formula	case	method	principal ¹³C hyperfine value (smallest in size) [MHz]	principal ¹³C hyperfine value (middle in size) [MHz]	principal ¹³C hyperfine value (largest in size) [MHz]	core-polarization part of the isotropic ¹³C hyperfine coupling [MHz]
diamond (C)	substitutional vanadium, charge -1, spin 1, about Td symmetry, nucleus: C with 3 C at 1.49 Å and 1 V at 1.82 Å, 1.82 Å from the atom with the most spin, mean of 4 alike	HSE06 hybrid DFT	-12.9	-14.5	-14.5	3.30